Calculated properties

magnesium iodide in P4₂/nmc | r²SCAN+D4 (remark: doubtful) | harmonic average of the effective mass of holes over crystal directions: 1.750 mₑ
Sr2SbCl in P3m1 | DFT-LDA (remark: doubtful) | harmonic average of the effective mass of holes over crystal directions: 0.921 mₑ
zirconia in Pbcn | GLLB-SC | harmonic average of the effective mass of holes over crystal directions: 2.627 mₑ
YSc₂AlN₄ in Cm, (100) biaxial strain, ε = -0.75% | r²SCAN+rVV10 | harmonic average of the effective mass of holes over crystal directions: 0.563 mₑ
Ba2HfZrO6 in P4/mmm, at 1.5 GPa | DFT (PBEsol) (remark: doubtful) | harmonic average of the effective mass of holes over crystal directions: 1.201 mₑ
HfZr3O8 in C2/c | DFT (PBE) (remark: doubtful) | harmonic average of the effective mass of holes over crystal directions: 1.592 mₑ
Sr2ZnMoO6 in Fm-3m, -3% biaxial strain in the (110) plane | DFT (PBE) (remark: doubtful) | harmonic average of the effective mass of holes over crystal directions: 0.699 mₑ
ZrSi2O6 in C2 | DFT (PBE) (remark: doubtful) | harmonic average of the effective mass of holes over crystal directions: 4.180 mₑ
Cd₆TeS₃Se₂ in Cm, (001) biaxial strain, ε = -0.5% | r2SCAN meta-GGA (remark: doubtful) | harmonic average of the effective mass of holes over crystal directions: 0.384 mₑ
MgSnGe2N4 in Cm, at 5 GPa | DFT (PBEsol) (remark: doubtful) | harmonic average of the effective mass of holes over crystal directions: 0.742 mₑ
Bi₃AlO₆ in R3 | DFT-LDA | harmonic average of the effective mass of holes over crystal directions: 1.550 mₑ
Ta2O5 in Pmm2, +0.5% uniaxial strain along [001] | vdW-DF-C09 | harmonic average of the effective mass of holes over crystal directions: 1.767 mₑ
palladium(II) bromide in C2/c, [001], [010] shear strain component = +1.2% | PBE+D3(BJ) | harmonic average of the effective mass of holes over crystal directions: 1.626 mₑ | strain energy Es: 0.053 meV per atom | tangential stress: 0.053 GPa
elpasolite (dipotassium sodium hexafluoroaluminate), (111) biaxial strain, ε = -2% | PBE+D3(BJ) (remark: doubtful) | harmonic average of the effective mass of holes over crystal directions: 3.525 mₑ
zinc-blende cadmium telluride, uniaxial [110] strain of +2.4% | DFT (PBE) | harmonic average of the effective mass of holes over crystal directions: 0.143 mₑ | strain energy Es: 2.283 meV per atom | uniaxial stress σ (positive in tension): 0.892 GPa [experiment: unstrained CdTe (F-43m): hole mass 0.72 m_e]
Mg₂Cd₄S₃Se₃ in P3m1, 4 GPa | r2SCAN meta-GGA | harmonic average of the effective mass of holes over crystal directions: 0.464 mₑ
titanium dioxide in P3₂21 | PBEsol+U (remark: doubtful) | harmonic average of the effective mass of holes over crystal directions: 1.731 mₑ [experiment: TiO2 (anatase, I41/amd): hole mass 0.8 m_e (298 K)]
TiSi₃O₈ in P-4m2, constrained to the GeSi₃O₈ lattice | r2SCAN meta-GGA | harmonic average of the effective mass of holes over crystal directions: 1.519 mₑ
cubic SrTiO3 in Pm-3m, at 6 GPa | DFT-LDA (remark: doubtful) | harmonic average of the effective mass of holes over crystal directions: 1.266 mₑ
NaSbBr₄, ultrathin sheet, constrained to the AgSbBr₄ lattice | DFT (PBEsol) (remark: doubtful) | harmonic average of the effective mass of holes over crystal directions: 1.981 mₑ
ordered GaSe₀.₇₅S₀.₂₅ in P3m1, [11-20], [0001] shear strain component = +5.4% | vdW-DF | harmonic average of the effective mass of holes over crystal directions: 0.265 mₑ
Sn2SSe3 in P-3m1, -1.5% biaxial strain in the (0001) plane | PBE+D3(BJ) (remark: doubtful) | harmonic average of the effective mass of holes over crystal directions: 0.513 mₑ
NaBiO2 in C2/c, -1.5% uniaxial strain along [001] | DFT (PBE) | harmonic average of the effective mass of holes over crystal directions: 0.683 mₑ | strain energy Es: 1.433 meV per atom | uniaxial stress σ (positive in tension): -1.789 GPa
MgZnHgTe₃ in Imm2, (001) biaxial strain, ε = +2% | r2SCAN meta-GGA | harmonic average of the effective mass of holes over crystal directions: 0.245 mₑ | strain energy Es: 3.674 meV per atom | mean biaxial stress (tension positive): 0.876 GPa
ScPb₂TaO₆ in Amm2 | r2SCAN meta-GGA | harmonic average of the effective mass of holes over crystal directions: 0.595 mₑ
SrSnTi₂O₆ in P4/mmm, 8 GPa | DFT (PBE) (remark: doubtful) | harmonic average of the effective mass of holes over crystal directions: 0.801 mₑ
MnTi₂SnO₆ in R3 | DFT (PBE) | harmonic average of the effective mass of holes over crystal directions: 1.686 mₑ | largest local magnetic moment (spin contribution): 4.384 μ_B
InB5N6 in R32 | PBE+D3(BJ) (remark: doubtful) | harmonic average of the effective mass of holes over crystal directions: 0.760 mₑ
Y₂GeSiO₇ in Cm | r2SCAN meta-GGA (remark: doubtful) | harmonic average of the effective mass of holes over crystal directions: 2.812 mₑ
Li2TaNbO6 in C2, +2% biaxial strain in the (100) plane, other dimensions held | DFT-LDA | harmonic average of the effective mass of holes over crystal directions: 1.547 mₑ
ordered PbSe₀.₅Te₀.₅ in Pm, (010) biaxial strain, ε = -3% | r2SCAN meta-GGA | harmonic average of the effective mass of holes over crystal directions: 0.113 mₑ | mean biaxial stress (tension positive): -2.801 GPa
Y₃Si₆N₁₁ in P4bm, (001) biaxial strain, ε = +3% | GFN1-xTB (tight binding) (remark: doubtful) | harmonic average of the effective mass of holes over crystal directions: 4.251 mₑ